Calculated properties

According to r²SCAN, SnSiCo6Ge4 (P6/mmm) (remark: doubtful: the cell and its end members may not have kept one structure) has a SnCo3Ge2–SiCo3Ge2 mixing energy (P6/mmm endmembers as reference) of 23.43 meV atom⁻¹.